Computed values

LiCu2P2 (I4/mmm) / r2SCAN meta-GGA / density: 4.62 g/cm³ / energy above competing phases: -21 meV/atom / states at Fermi level: 0.19 per eV per atom
CNCl (Pmmn) / r²SCAN+D4 / density: 1.72 g/cm³ / energy above competing phases: 455 meV/atom
BaCo2O4 (C2) / r²SCAN+U / density: 4.79 g/cm³
LiNdTiO4 (P4/nmm) / HSE06 hybrid DFT (remark: 4f levels left out) / calculated band gap: 4.1 eV
LiCo2P (Fm-3m) / DFT (PBE) / density: 6.68 g/cm³ / energy above competing phases: 81 meV/atom / cohesive energy: 4.25 eV/atom / states at Fermi level: 0.47 per eV per atom
Rh6BeP4 (P-43m) / r2SCAN meta-GGA / density: 7.80 g/cm³ / cohesive energy: 5.19 eV/atom / states at Fermi level: 0.40 per eV per atom
NaCa4As3 (P1) / HSE06 hybrid DFT / calculated least direct gap: 1.33 eV
Cs2HfF6 (P63mc) / r2SCAN meta-GGA / calculated band gap: 8.3 eV
strontium hexafluorozirconate (Pmn2_1) / r2SCAN meta-GGA / formation energy: -4.2 eV per atom
LaDyRh2 (Fm-3m) / DFT (PBE) (remark: 4f moments left out) / magnetic moment: 0.0 μB per atom
PtC2O2Cl2 (Cmcm), gap: HSE06, wavelength: 589, thickness: 500 / r²SCAN+D4 with independent particles and HSE06's gap / electronic permittivity by independent particles: 3.16
NaFe4As2 (P42/mnm) / r2SCAN meta-GGA / largest atomic moment: 2.80 μB / magnetisation: 0.00 T / size of the spin polarisation at Fermi level: 0.0 % / lead of parallel spins over the best other order: -52 meV per magnetic atom